r2SCAN+rVV10 run on clean low-quartz SiO2(0001) terminated by siloxane bridges, band of the N-C stretch of CH2 bonded to C and N (mixed with the antisymmetric Si-N stretch of N bonded to two C and two Si; the 3rd highest in wavenumber of 3 such; one mode per cell) at the reacting site after the step Hf(NEtMe)4 → Hf(NEtMe)3* + NEtMe*, computational cell 1.4 nm² in area (remark: such values missed their lab check in r2SCAN+rVV10; the product may have lower forms; less sure, as it couples to atoms that were held) finished: harmonic frequency = 723 1/cm, harmonic frequency ω of the deuterated analog (D for H) = 680 1/cm